According to r2SCAN meta-GGA, a neutral tellurium vacancy (VTe) (site 2 of 3) in a sheet of ordered MoSe0.5Te1.5 (36-atom supercell, referenced to the pure elements) (remark: doubtful) has a ΔE_f of 1.60 eV.

At the SevenNet-0 (machine-learned potential) level, a neutral O interstitial in Ca2Ir2GaSi (P4mm) (24-atom cell, from the pure elements) (remark: doubtful) shows a ΔE_f of -3.77 eV.

At the PET-OMat-S (machine-learned potential) level, a neutral barium vacancy (VBa) in Sr7Ba2 (P-31m) (27-atom host supercell, Sr-rich regime) shows a ΔE_f of 0.85 eV.

According to HSE06 hybrid DFT, a neutral Sr vacancy in Sr2Au6AgZn (C2/m) (30-atom cell, from the pure elements) (remark: doubtful: it includes the strain energy of another functional's geometry) has a ΔE_f of 3.13 eV.

At the HSE06 hybrid DFT level, a neutral nitrogen vacancy (VN) (next to 1 In, 3 Sc and 2 Y) in In3Sc3Y2N8 (Cmm2) (32-atom supercell, referenced to the pure elements) (remark: doubtful: it includes the strain energy of another functional's geometry) shows a ΔE_f of 3.65 eV.

At the DFT (PBEsol) level, neutral lanthanum on the hafnium site (LaHf) in Hf2LaNaO6 (Imm2) (30-atom supercell, referenced to the pure elements) shows a ΔE_f of 4.52 eV.

At the rVV10 level, a neutral selenium vacancy (VSe) (site 4 of 5) in Pt4SnSe10 (P-3m1) (45-atom supercell, referenced to the pure elements) shows a ΔE_f of 1.79 eV.

At the DFT (PBEsol) level, a neutral Br vacancy (site 1 of 2) in Cs2NbSBr5 (I4mm) (36-atom cell, from the pure elements) shows a ΔE_f of 1.44 eV.

At the optPBE-vdW level, a neutral gallium vacancy (VGa) (site 3 of 4) in Ga8Cu4Y (C2/m) (26-atom supercell, referenced to the pure elements) (remark: doubtful: it includes the strain energy of another functional's geometry) shows a ΔE_f of -0.47 eV.

According to HSE06 hybrid DFT, the neutral tantalum self-interstitial (Ta(i)) in ordered Ta0.5Nb0.5C (P31m) (36-atom supercell, referenced to the pure elements) (remark: doubtful: it includes the strain energy of another functional's geometry) has a ΔE_f of 0.71 eV.

According to r2SCAN meta-GGA, the neutral rubidium self-interstitial (Rb(i)) in VRb2Br6 (Fm-3m) (36-atom supercell, referenced to the pure elements) (remark: doubtful: it includes the strain energy of another functional's geometry) has a ΔE_f of -2.24 eV.

At the r²SCAN+rVV10 level, a neutral thallium vacancy (VTl) in TlI-type TlBr (24-atom host supercell, Br-rich regime) shows a ΔE_f of 0.17 eV.

According to r²SCAN+D3(BJ), the neutral silicon self-interstitial (Si(i)) in RhSi2 (Cmce) (48-atom host supercell, Si-rich regime) (remark: doubtful) has a ΔE_f of 2.09 eV.

According to PET-OMAD-S (machine-learned potential), neutral selenium on the tellurium site (SeTe) (site 1 of 3) in MoW3Se2Te6 (P-6m2) (36-atom supercell, referenced to the pure elements) (remark: doubtful: it includes the strain energy of another functional's geometry) has a ΔE_f of -0.72 eV.

According to HSE06 hybrid DFT, a neutral lanthanum vacancy (VLa) in In3Pt2La3 (P-62m) (24-atom supercell, referenced to the pure elements) (remark: doubtful: it includes the strain energy of another functional's geometry) has a ΔE_f of 3.44 eV.

At the HSE06 hybrid DFT level, a neutral Zr vacancy (site 3 of 4) in Hf4Zr4CN7 (Cm) (48-atom cell, from the pure elements) (remark: doubtful: it includes the strain energy of another functional's geometry) shows a ΔE_f of 2.69 eV.